Computed values

initially clean Ta(110) after adsorption of 1.1 Cl atoms per nm², 0.92 nm² surface cell
functional: r2SCAN+rVV10
remark: from a provisional projection
mean ICOHP of the intact Ta–Ta back bonds before modification, for surface Ta bonded to 1 Cl of the added atoms: -2.38 eV
final-state average ICOHP of the unbroken back bonds to Ta of surface Ta atoms having 1 added Cl neighbors: -2.24 eV